First-principles data

## LaPd2Au10 (Fmmm)
r²SCAN results
color coordinate L*: 80
CIELAB a*: 0.00
color parameter b*: 4
CIELAB chroma: 4